First-principles data

La<sub>3</sub>NSe<sub>3</sub> in P2<sub>1</sub>/c, no. 14 / r²SCAN+rVV10 / hull distance: 23 meV per atom / E<sub>coh</sub>: 5.87 eV atom⁻¹ / density ρ: 5.99 g/cm3
ThRh in Cmcm / DFT-r2SCAN / first-neighbor distance r(Th–Rh): 2.86 angstrom
In<sub>2</sub>BiSe<sub>4</sub>I in Pnma, no. 62 / r²SCAN+rVV10 / m<sub>e</sub>*: 0.47 mₑ
Pd<sub>3</sub>Ga intermetallic in P4/mbm, no. 127 / DFT-r2SCAN / theoretical E<sub>g</sub>: 0.00 eV
YTi<sub>2</sub>Pt<sub>9</sub> intermetallic in P4/mmm, no. 123 / DFT-r2SCAN / electronic density of states at the Fermi level N(E<sub>F</sub>): 0.32 per eV per atom
Sm<sub>3</sub>HoO<sub>6</sub> (samarium holmium oxide) in R-3, no. 148 / DFT-r2SCAN / mean Sm Bader volume: 16.4 Å^3 / mean Ho Bader volume: 13.1 Å^3 / mean O Bader volume: 16.1 Å^3
FeNi<sub>2</sub>Rh<sub>5</sub> intermetallic in I4/mmm, no. 139 / DFT-r2SCAN / maximum ρλ over the transport axes: 8.94 ×10⁻¹⁶ Ω m² / spin polarization of the current: 14 %
Ca5Bi3O in I4/mcm / r²SCAN+rVV10 / electronic density of states at the Fermi level N(E<sub>F</sub>): 0.31 per eV per atom
As<sub>2</sub>Te<sub>2</sub>Se in R-3m, no. 166 / r²SCAN+rVV10 / first-neighbor distance r(As–Te): 2.80 angstrom / first-neighbor distance r(As–Se): 2.83 angstrom
Zr8O3N in C2/m / DFT-r2SCAN / number of electrons per f.u. not assigned to any atom: 0.77
Cr<sub>2</sub>PaSe<sub>6</sub> (chromium protactinium selenide) in C2/m, no. 12 / r²SCAN+rVV10 / DOS at E<sub>F</sub> with SOC: 0.33 per eV per atom
Ti<sub>2</sub>AlC (titanium aluminum carbide) in R-3m, no. 166 / DFT-r2SCAN / electronic density of states at the Fermi level N(E<sub>F</sub>): 0.31 per eV per atom